Simulation summary

r2SCAN+rVV10 with HSE06 band edges predicts that PtSe₂/ZrNI bilayer has a barrier height for electrons going from ZrNI to PtSe₂ of 0.168 eV. r2SCAN meta-GGA gives the Si(111)–ZrC interface an interface energy of 0.73 J/m^2. r2SCAN+rVV10 gives a film of AgScSe₂(0001) on SrWO₄(112) a W_sep of 0.55 J/m^2, a shortest nearest-neighbor distance across the interface of 2.25 Å and an interface dipole potential of 0.03 eV. r2SCAN+rVV10 with HSE06 band edges predicts that monolayer MoSe2 on CuZn(110) (remark: this method failed a lab check: a barrier's change between two contacts, against spectra) has a φBn of 0.594 eV and a φBp of 1.211 eV. r2SCAN meta-GGA gives crystalline Ta3V on amorphous HfO2 with 4.5 O/nm² between them (remark: a learned potential made the glass) an electrode work function (WF) after interface cleavage of 4.814 eV and an unrelaxed work of separation of 3.043 J/m^2. r2SCAN meta-GGA gives zinc substituted for germanium or silicon at the interface of Si₀.₅Ge₀.₅ grown on Si(001) (0.84 x 10^14 cm^-2) (remark: the alloy is an ordered stand-in) a ΔE_seg (bulk Si → interface) of -0.45 eV and an interfacial segregation energy relative to bulk Si₀.₅Ge₀.₅ of 0.10 eV. r2SCAN+rVV10 predicts that a film of KAuO₂(001) on KInTe₂(110) has a W_sep of 0.63 J/m^2, a shortest nearest-neighbor distance across the interface of 2.62 Å and an interface dipole potential of -1.74 eV. r2SCAN with HSE06 band edges gives the Cd₂SeTe(001)–RhPb₂ interface (remark: this method failed its lab check) a φBn of 0.13 eV and a φBp of 0.97 eV.